First-principles data

| formula | case | functional | remark | result |
|---|---|---|---|---|
| Ir self-diffusion along the coincidence interface of Ir(111) with Si-terminated 3C-SiC(111) | matched at 4:3 surface cells, rotated by 30°, SiC strained by 1.9% and 1.9% | r²SCAN | this method missed its lab check; an idealized interface | vacancy migration barrier along [-101] (Ir vacancy) 2.51 eV; vacancy migration barrier along [1-21] (Ir vacancy) 2.51 eV; energy barrier for migration of iridium self-interstitials parallel to [-101] 1.31 eV; energy barrier for migration of iridium self-interstitials parallel to [1-21] 1.31 eV |
| bulk self-diffusion of iridium | - | rev-vdW-DF2 | the same calculation in r2SCAN missed its lab check | migration barrier of the Ir vacancy 2.59 eV; migration barrier of the Ir self-interstitial 0.09 eV |